Simulation summary

orthorhombic Nb8Pt (Fmmm) by GFN1-xTB (tight binding) -> volume 18.4 Å³/atom
triclinic AuBi2F12 (P-1) by optB88-vdW -> density of states within about 0.4 eV of the Fermi level 0.224 states/eV per atom
MoRh2Zn (P4/mmm), (110) surface, 5.9 Å film by r²SCAN+rVV10 (remark: doubtful: it includes the strain energy of another functional's geometry) -> surface energy 2.83 J/m2
rhombohedral Na2CaSnBr6 (R3), neutral H interstitial (H_i), calculated in a cell of 30 atoms by LDA -> net spin moment of the cell 1 μB, largest spin moment on one atom 0.318 μB
tetragonal Ti4VIr3 (I4/mmm) by PET-OMat-S (machine-learned potential) -> elastic constant C44 80.12 GPa, Poisson's ratio (Hill average) 0.322, longitudinal speed of sound in a polycrystal 5.194 km/s, transverse speed of sound in a polycrystal 2.663 km/s, elastic Debye temperature 361.0 K
tetragonal YNi2GeP (I4mm) by LDA -> density of states within about 0.4 eV of the Fermi level 0.520 states/eV per atom
tetragonal ScAlGe (P4/nmm), substitutional Ta impurity at the Sc site (Ta_Sc), substituted fraction x = 1/8 by r2SCAN -> substitution energy 1.30 eV
tetragonal Ni5InP (P4/mmm), substitutional Ag impurity at the Ni site (Ag_Ni) (12-fold site), substituted fraction x = 1/20 by r2SCAN -> density of states within about 0.4 eV of the Fermi level 0.380 states/eV per atom
orthorhombic Be8S7O (Imm2) by MVS -> hole mass (harmonic mean over directions) 0.766 m_e, median energy of the optical transitions 8.531 eV
tetragonal Nb5Mn (101) surface (P4/mmm), 9.1 Å thick by HSE06 -> calculated band gap 0.00 eV
monoclinic TaRh (P2/m) by HSE06 -> density of states within about 0.2 eV of the Fermi level 0.735 states/eV per atom
hexagonal Pt3Pd (0001) surface (P63/mmc), 4.6 Å thick by r²SCAN+SOC -> density of states within about 0.2 eV of the Fermi level 1.668 states/eV per atom
hexagonal La3Co3Bi (P63/m) by r2SCAN (remark: doubtful) -> magnetic moment 0.42 μB/atom
monoclinic InGa7As3Sb5 (Pm), substitutional P impurity at the Sb site (P_Sb) (site 5 of 5), substituted fraction x = 1/10 by r2SCAN -> lattice constant a 6.932 Å, lattice constant b 4.202 Å, lattice constant c 14.63 Å, mean distance from the doped site to its 4 nearest neighbours 2.444 Å, change in volume per atom -2.147 %
Hf3ZrBi2As2 (P3m1), (11-20) surface, 9.8 Å film by PBEsol -> surface energy 1.53 J/m2
tetragonal In2Ga2BAs5 (I-4m2), substitutional Te impurity at the B site (Te_B), substituted fraction x = 1/5 by r2SCAN (remark: doubtful) -> substitution energy -1.53 eV
Ga4TeSeS2 (Cm) by r²SCAN+D3(BJ) (remark: doubtful) -> electron effective mass 0.21 m_e
tetragonal Ti2Pd2In (100) surface (P4/mbm), 3.7 Å thick by PBEsol -> calculated band gap 0.00 eV
rhombohedral V3FeGaSe8 (R3m) by OFR2 -> density of states within about 0.4 eV of the Fermi level 0.263 states/eV per atom, spin polarisation near the Fermi level 48.45 %, largest spin moment on one atom 1.453 μB
VTeSe4 (C2/m), sheet, 4 layers by PBEsol+DMFT -> calculated band gap 0.00 eV
monoclinic AgAuNi6In2 (Cm) by r2SCAN (remark: doubtful: it includes the strain energy of another functional's geometry) -> energy of mixing from AgNi3In and AuNi3In in the P-1 structure -1.324 meV/atom
cubic MgFe2 (Fd-3m), substitutional Pb impurity at the Mg site (Pb_Mg), substituted fraction x = 1/8 by PBEsol+DMFT -> largest lasting moment of a d shell in the paramagnet 1.422 μB, largest instantaneous moment of a d shell 2.153 μB
Mo7Ag (P4/mmm), neutral Mo vacancy (site 3 of 3), 32-atom cell by HSE12s -> density of states within about 0.4 eV of the Fermi level 0.693 states/eV per atom
monoclinic Ru4NiAl2Ge3 (Cm) by HSE12 -> density of states within about 0.4 eV of the Fermi level 0.227 states/eV per atom
MgSn4ZnO6, neutral Sn vacancy (V_Sn) (site 1 of 4) in a sheet, calculated in a cell of 36 atoms by r2SCAN -> net spin moment of the cell 2 μB, largest spin moment on one atom 0.109 μB
Mo5Cr4 (I4/mmm) by r2SCAN -> density of states within about 0.4 eV of the Fermi level 0.689 states/eV per atom
tetragonal NaBaNb2O6 (P4/mmm) by SevenNet-l3i5 (machine-learned potential) -> volume 13.6 Å³/atom
tetragonal CuSnSb2 (I-42d) by PBEsol -> density of states within about 0.2 eV of the Fermi level 0.509 states/eV per atom, shear modulus (Hill average) 7.68 GPa, Young's modulus (Hill average) 22.01 GPa, elastic constant C11 59.34 GPa, elastic constant C12 55.25 GPa, elastic constant C13 50.31 GPa
monoclinic CrAlSe3 (P21/m), 2D slab, 1 monolayer by LDA -> magnetic moment 0.60 μB/atom
orthorhombic La3NbO7 (C2221), substitutional Sn impurity at the Nb site (Sn_Nb), substituted fraction x = 1/4 by r²SCAN+D3(BJ) -> substitution energy 6.09 eV
tetragonal Cr2Ti2NbN5 (I4mm), neutral Cr vacancy (V_Cr) (site 2 of 2), calculated in a cell of 50 atoms by r2SCAN (remark: not the ground state) -> mean outward shift of the defect site's first shell of neighbours 0.120 Å, largest shift of a host atom 0.143 Å
hexagonal BeO (0001) surface (P63/m), 6.9 Å thick by HSE06 -> ionization potential 8.59 eV